First-principles data

Calculations on Ca2GaN in Cmcm with r2SCAN meta-GGA yield a modulus of rigidity (G) of 34.3 GPa, a Young's modulus of 84.2 GPa, a Poisson's ratio of 0.23, a ρ_calc of 3.35 g/cm3, a bulk modulus B of 49.6 GPa and a universal anisotropy index (5G_V/G_R + K_V/K_R − 6) of 0.31.